TiNb2Co8Al in Fmm2, No. 42 by PBEsol → formation energy referenced to the Pmmm phases of Ti3Co8Al and Nb3Co8Al -1.524 meV per atom